First-principles data

r2SCAN + SOC gives monoclinic CdCu₂GeSeS₃ (Cm) a spin splitting ΔE_VB of 5 meV, a coefficient α of the SOC-induced valence-band spin splitting of 0.29 eV Å, a magnitude of the conduction-band spin splitting of 2 meV and a conduction band spin splitting parameter α_c of 0.25 eV Å. DFT (r2SCAN) gives SrZnGa2Si (Imm2) a R at λ = 450 nm of 59 %, a R at λ = 550 nm of 55 %, a R at λ = 633 nm of 53 % and a R at λ = 650 nm of 53 %. r2SCAN+rVV10 predicts that CaIn2Bi (P4/mmm) has a shear modulus of elasticity of 15.1 GPa, a Young's modulus of elasticity of 40.5 GPa, a Poisson coefficient of 0.34, a theoretical density of 7.24 g/cc, a bulk modulus B of 41.5 GPa and a universal elastic anisotropy index of 0.13. DFT (r2SCAN) predicts that SrLa3O4Se3 (Amm2) has a number of 5d electrons per lanthanum atom in filled states of 1.3, a DOS-weighted average of E − E_F over occupied La 5d states of -2.57 eV, a number of 4f electrons per lanthanum atom in filled states of 0.2, a DOS-weighted average of E − E_F over occupied La 4f states of -1.80 eV, a number of 2p electrons per oxygen atom in filled states of 4.8 and a DOS-weighted average of E − E_F over occupied O 2p states of -2.15 eV. DFT (r2SCAN) gives orthorhombic GaNb₅ (Cmmm) a Nb-4d N(E_F) per eV per Nb atom of 0.84, a Ga-4s N(E_F) per eV per Ga atom of 0.028 and a Ga-4p N(E_F) per eV per Ga atom of 0.28. r2SCAN+rVV10 predicts that tetragonal Fr₂SeBr₄Cl₂ (I4/mmm) has an n-type DOS effective mass of 1.3 m0, an effective conduction band density of states (300 K) of 3.8e+19 per cm³, an energy separation between the two lowest conduction bands of 0.97 eV, a hole eff. mass of 1.4 m0, a m_h* (DOS) of 3.1 m0 and an effective density of states in the valence band at 300 K of 1.3e+20 per cm³. hybrid DFT (HSE06) gives RbSrGaF6 (P312) a computed minimum direct energy gap of 8.10 eV and a computed band-gap energy (incl. SOC) of 8.10 eV. DFT (r2SCAN) gives orthorhombic Gd₃ONTe₂ (Pnma) a Gd spin moment magnitude (with SOC) of 6.80 μB. DFT (r2SCAN) predicts that tetragonal RhV₂Zr₂ (I4/mmm) has a density of electronic states at ε_F of 0.76 per eV per atom. DFT (r2SCAN) gives tetragonal IrCo₂Fe (P4/mmm) a volume magnetization μ_0M of 1.87 T and a spin polarization of the density of states at the Fermi level of -64 %. DFT (r2SCAN) predicts that Pt9GaSn2 (P4/mmm) has an Im ε_inter at ħω = 0.5 eV of 14, an Im ε_inter at ħω = 0.75 eV of 16, an Im ε_inter at ħω = 1 eV of 22, an Im ε_inter at ħω = 1.25 eV of 31, an Im ε_inter at ħω = 1.5 eV of 32 and an Im ε_inter at ħω = 2 eV of 46. r2SCAN+rVV10 predicts that monoclinic Y₆GeAs₂Te₃ (C2/m) has a C46 of 20.5 GPa. hybrid DFT (HSE06) gives orthorhombic ZnBi₂Cs₂S₅ (Pnma) a computed minimum direct energy gap of 2.48 eV, a computed band-gap energy (incl. SOC) of 1.74 eV and a computed minimum vertical band gap in the presence of SOC of 1.82 eV. hybrid DFT (HSE06) predicts that triclinic C₁₄H₁₂BBrF₄O₂ (P1̄) has a computed band gap of 4.75 eV. r2SCAN+U gives triclinic FeP₄O₁₁ (P1̄) an electron effective mass along a direction 15° from [111] of 0.59 m0, an electron effective mass along a direction 14° from [11̄0] of 0.60 m0 and an effective electron mass at 17° to the c direction of 0.64 m0. DFT (r2SCAN) predicts that tetragonal Ni₂FeCr (I4̄m2) has a bulk resistivity times mean free path along the axis where the product is largest of 14.0 ×10⁻¹⁶ Ω m² and a transport spin polarization of 24 %. r2SCAN+rVV10 shifted to the HSE06 gap gives triclinic C₁₄H₁₆N₂O₃ (P1̄) a refractive index for 589 nm light polarised at an angle of 13° to the a-axis of 1.57, a n(589 nm) at 43° from the b axis of 1.89 and a principal refractive index at 589 nm (axis inclined 22° to c) of 2.02. DFT (r2SCAN) gives orthorhombic Al₁₂RuMn (Amm2) a largest sphere-integrated spin magnetisation of 1.08 μB. DFT (r2SCAN) predicts that orthorhombic PtLa₃ (Cmcm) has a bulk resistivity times mean free path along the axis where the product is largest of 19.6 ×10⁻¹⁶ Ω m² and a transport spin polarization of -7 %. DFT (r2SCAN) predicts that SrIr3Ge2 (P6/mmm) has a bulk modulus B of 174 GPa. DFT (r2SCAN) gives AgAsSe2 (R-3m) a K/μ of 2.72, a speed of sound (longitudinal) of 4.01 km s⁻¹, a speed of sound (transverse waves) of 2.00 km s⁻¹, a Debye sound velocity v_D of 2.24 km s⁻¹, a Θ_D of 240 K and a κ_L,min of 0.58 W/m·K. DFT (r2SCAN) gives cubic Zn₆CuRhBa₂ (Fm3̄m) a volume-normalized absorption cross section of a small nanosphere in water (400–700 nm) of 14 μm²/μm³ and a volume-normalized absorption cross section of a small nanosphere in water (700–1350 nm) of 7.7 μm²/μm³. r2SCAN+rVV10 gives K2HgPaI6 (R3) an n-type DOS effective mass of 11 m0, an effective conduction band density of states (300 K) of 9e+20 per cm³, an E(next same-spin CB) − E(lowest CB) of 0.01 eV, a spin splitting between the conduction band edges of 0.51 eV, a m_h* (DOS) of 18 m0 and an effective density of states in the valence band at 300 K of 1.9e+21 per cm³. DFT (r2SCAN) gives rhombohedral RuRhSr₂O₆ (R3̄) a net magnetization of 0.30 μ_B/atom.